DFT-r2SCAN run on Pb2ZrTiO6 [R3] finished: bulk modulus B = 92 GPa [experimental value: PbZr0.5Ti0.5O3 (alloy): bulk modulus = 76 GPa (ceramic, sample possibly porous)]
r2SCAN+rVV10 run on SrBr₂·6H₂O [P321] finished: bulk modulus B = 24 GPa
DFT-r2SCAN run on Y2RhAg [P4/mmm] finished: bulk modulus B = 88 GPa
DFT-r2SCAN run on LaPdGa₂Al [I4̄m2] finished: bulk modulus B = 95 GPa
DFT-r2SCAN run on V4C2SbS [P-6m2] finished: bulk modulus B = 151 GPa
r2SCAN+rVV10 run on La₂ZnSb₄ [P4̄m2] finished: bulk modulus B = 63 GPa
DFT-r2SCAN run on ordered Cd₀.₅Zn₀.₅O [P3m1] finished: bulk modulus B = 120 GPa
DFT-r2SCAN run on TiTa3C2As2 [P3m1] finished: bulk modulus B = 219 GPa
r2SCAN+rVV10 run on La4BiAs2Se [P2/m] finished: bulk modulus B = 67 GPa
DFT-r2SCAN run on GdCu5 [P6/mmm] finished: bulk modulus B = 121 GPa
DFT-r2SCAN run on sulvanite-type Cu₃NbS₄ finished: bulk modulus B = 43 GPa
DFT-r2SCAN run on ZnS [P3m1] finished: bulk modulus B = 78 GPa [experimental value: ZnS (sphalerite, F-43m): bulk modulus = 75.2 GPa (isotropic polycrystal average)]
r2SCAN+rVV10 run on La₈CSe₄S₃ [R3̄m] finished: bulk modulus B = 80 GPa
DFT-r2SCAN run on Ba₄Ni₃C₅ [C2/m] finished: bulk modulus B = 59 GPa
DFT-r2SCAN run on HfPdCuAl [F-43m] finished: bulk modulus B = 160 GPa
DFT-r2SCAN run on Sr₂Pd₂Ga₃ [C2/m] finished: bulk modulus B = 49 GPa